First-principles data

HfSn2GeO8 (P2/m)
functional: HSE06@PBE
calculated band gap Eg: 3.30 eV

hcp osmium
functional: PBEsol+SOC
N(E) within ~0.2 eV of EF: 0.603 states/eV per atom
average electron speed at the Fermi level: 7.502 10⁵ m/s

NbNiSi (P4_2/mmc)
functional: GGA-PBE
atomic volume: 15.7 Å³ per atom

Hf2PS2Cl (Pm)
functional: SevenNet-l3i5+D3(BJ) (machine-learned potential)
atomic volume: 22.0 Å³ per atom

cubic lanthanum oxide, scandium substituting for lanthanum (site 2 of 2), 1 in 16
functional: r²SCAN
substitution energy: 0.46 eV

MoN (P63/mmc)
functional: GGA-PBE
N(E) within ~0.4 eV of EF: 0.422 states/eV per atom

AuCuSn2(10-10) surface (P-3m1), 7.5 Å film
functional: GGA-PBE
surface formation energy: 0.65 J/m^2

CoSb3 (Im-3), Pd substituting for Co, 1 in 8
functional: r²SCAN
a-axis lattice constant: 9.115 Å
average nearest-neighbor distance at the 6-coordinate dopant site: 2.646 Å
atomic volume change ΔΩ/Ω0: 2.125 %

Na2TaNbO6 (R3)
functional: SevenNet-0 (machine-learned potential)
bulk modulus B0: 111 GPa

Al4As3F3 (Cm)
functional: PET-MAD-S 1.6 (machine-learned potential)
atomic volume: 18.0 Å³ per atom

SnGeSi2O8 (Cmm2), neutral O vacancy (next to 1 Ge, 1 Si and 1 Sn), 24-atom cell
functional: GGA-PBEsol
average outward displacement of the defect's nearest neighbors: -0.085 Å
maximum host-atom displacement: 0.431 Å

InGaBP3 (P3m1), (11-20) surface, 5.6 Å film
functional: HSEsol
calculated band gap Eg: 0.58 eV

PtSiS (P213), (001) surface, 11.7 Å film
functional: GGA-PBE
average nearest-neighbor distance: 2.268 Å
geometric slab thickness excluding atomic radii: 10.13 Å
minimum distance between any two atoms: 2.221 Å

In2SnSiO7(010) surface (Cm), 4.4 Å film
functional: GGA-PBEsol
ionization potential (IP): 6.30 eV

cadmium chloride (CdCl2) (C2/m), magnesium substituting for cadmium, 1 in 12
functional: HSE06@PBE
calculated largest gap near EF: 4.758 eV
calculated energy gap between occupied and unoccupied states: 4.758 eV
expt.: undoped CdCl2 (phase not stated): band gap 6.7 eV (35 K, approximate, onset of interband transition above exciton peak, reflectance)

Na2LiSb (P6_3mc)
functional: LDA
atomic volume: 24.5 Å³ per atom

CdH2O2 (P-3m1), sheet, 2 layers
functional: r2SCAN+rVV10
height difference Δz between the highest and lowest atoms: 8.738 Å
average spacing between neighboring layers: 4.583 Å

ScCuTe2 (P3m1), (11-20) surface, 8.5 Å film
functional: GGA-PBE
average nearest-neighbor distance: 2.634 Å
geometric slab thickness excluding atomic radii: 6.886 Å
minimum distance between any two atoms: 2.556 Å

RuO2 (P42/mnm), (001) surface, 7.7 Å film
functional: r2SCAN+rVV10
work function Φ: 4.44 eV
expt.: RuO2 (P42/mnm): work function 4.9 eV

SnSiO4, (010) film, about 10 Å thick ({110} on the underlying tetragonal axes)
functional: HSEsol
calculated band gap Eg: 2.68 eV

B6P5N (P31m)
functional: LDA
effective mass of electrons: 0.34 m_e

TiNiSi4 (R-3m)
functional: SevenNet-l3i5 (machine-learned potential)
bulk modulus B0: 114 GPa

Hf3TiO8 (I-42m), neutral oxygen-site vacancy (4-fold site), 24-atom cell, from the pure elements
functional: LDA
E_f: 6.27 eV

B2AsSb (R3m)
functional: HSE06@PBE
calculated direct band gap: 2.139 eV